First-principles data

* Zr(PO4)F [C2/c], S on F's site: DD-RSH-CAM (remark: further charges may be stable) transition level above valence band (0/-1) 4.47 eV, transition level below conduction band (0/-1) 4.21 eV